cubic Ra2ErMoO6 in #225 by PBEsol+U → net magnetic moment μ 0.29 μB/atom
trigonal Sn3VS7Te in #156, constrained to the Sn3ZrS7Te lattice by BEEF-vdW (remark: doubtful: it relaxed to a cell whose proportions differ from the given one's by over 8%) → net magnetic moment μ 0.10 μB/atom